First-principles data

With PET-OMat-S (machine-learned potential), we obtain for ScBN2 in P3m1 a formation energy of -0.72 eV per atom.
With SCAN, we obtain for Cl1 La1 Se1 in #62 (remark: doubtful: it includes the strain energy of another functional's geometry) a formation energy of -2.54 eV per atom.
With PET-OMat-S (machine-learned potential), we obtain for AgCuPdSn in Pmmm a formation energy of -0.16 eV per atom.
With r2SCAN meta-GGA, we obtain for Hf2ZrCrN4 in Pmmm a formation energy of -1.61 eV per atom.
With AM05, we obtain for Ba8 H8 Se1 Te3 in #12 (remark: doubtful: it includes the strain energy of another functional's geometry) a formation energy of -1.16 eV per atom.
Calculations on C9 Si7 in #156 with r2SCAN meta-GGA yield a formation energy of 0.50 eV per atom.
Calculations on Ga1 In1 Se1 Te1 in #160 with DFT-LDA (remark: doubtful: it includes the strain energy of another functional's geometry) yield a formation energy of -0.32 eV per atom.
With r2SCAN+D3(BJ), we obtain for Hf1 Sn1 Ta1 Te6 in #156 a formation energy of -0.47 eV per atom.
Calculations on Cu2 Pt1 Sc2 in #139 with MACE-MPA-0 (machine-learned potential) yield a formation energy of -0.64 eV per atom.
With DFT (PBEsol), we obtain for Ba1 F1 Sc1 Te2 in #123 a formation energy of -2.14 eV per atom.
Calculations on Co1 Nb3 Zr1 in #160 with PET-OMat-S (machine-learned potential) yield a formation energy of 0.09 eV per atom.
With SOGGA, we obtain for Heusler NbCo2Al in Fm-3m a formation energy of -0.44 eV per atom.